DFT results

RPBE run on O diffusion along the Σ9 (114)[1-10] symmetric tilt grain boundary in fcc Cu (remark: the same calculation in r2SCAN missed its lab check) finished: ΔE for moving the solute from its most stable bulk Cu site to the segregation site (negative = downhill) = -0.57 eV